Computed values

| crystal | space group | method | theoretical bandgap [eV] |
|---|---|---|---|
| CuZr3Hf3Sb2 | P-62m, No. 189 | DFT (r2SCAN) | 0.00 |
| Al2Sr2TlF11 | I4/mmm, No. 139 | hybrid DFT (HSE06) | 7.16 |